First-principles data

* KIF (I4/mmm, no. 139): r²SCAN with spin–orbit coupling r2SCAN gap with the coupling 1.23 eV
* Rh$_2$NiSc$_3$ (P4/mmm, no. 123): DFT (r2SCAN) reflectance (450 nm) 31 %, reflectance (550 nm) 39 %, reflectance (633 nm) 54 %, reflectance (650 nm) 56 %
* (NO2)RuF6 (Cmmm): hybrid DFT (HSE06) calculated least direct gap 3.85 eV
* NiZnMg$_2$O$_4$ (P2/m, no. 10): r²SCAN+U bulk modulus 184 GPa